| crystal | space group | system | theory | electron band mass [m_e] |
|---|---|---|---|---|
| monoclinic SnTeS4 | No. 10 | applied [100]–[010] shear of +4.5% | rev-vdW-DF2 | 0.37 |